| Compound | Case | Functional | Remark | Lower bound of the base-10 logarithm of the relative uptake rate on hydrogen-terminated SiGe versus HfO2 at 150 °C | Lower bound of the base-10 logarithm of the relative uptake rate on hydrogen-terminated SiGe versus HfO2 at 250 °C | Lower bound of the base-10 logarithm of the relative uptake rate on hydrogen-terminated SiGe versus HfO2 at 350 °C | Upper limit at 150 °C of the common logarithm of the rate of uptake on SiGe with H termination normalised to that on HfO2 | Upper limit at 250 °C of the common logarithm of the rate of uptake on SiGe with H termination normalised to that on HfO2 | Upper limit at 350 °C of the common logarithm of the rate of uptake on SiGe with H termination normalised to that on HfO2 |
|---|---|---|---|---|---|---|---|---|---|
| Si0.5Ge0.5(100)-(2×1), with one H on each dimer atom versus amorphous HfO2 with 6.7 OH per nm² | initial uptake of tetrakis(dimethylamido)hafnium after the inhibitor (dimethylamino)trimethylsilane (100 Pa; a full layer wherever it stays), precursor at 10 Pa | transition-state theory on ωB97M-V//r²SCAN+rVV10 (no better than guessing on published processes) | r2SCAN+rVV10 missed its lab check on sticking probabilities; first steps on ideal surfaces, not a film's selectivity; one patch of a glass that a learned potential made; the limits are for a further step that takes 1 s or no time; this approach missed its lab check on selectivity; uptake on H-terminated SiGe may be too low; uptake on HfO2 is rough | -1.1 | 0.1 | 0.8 | 11.9 | 11.0 | 9.7 |